Computed values

compound & space group & theory & net magnetization [μB per atom] \\
\hline
hexagonal Mo2Fe3Ni & P63/mmc & r²SCAN & 0.00 \\
orthorhombic Ni4Rh3Ir4 & Immm & r²SCAN & 0.00 \\